DFT results

## ZrV4W (F-43m), at 3 GPa
r2SCAN+rVV10 results
volume: 14.8 Å³ per atom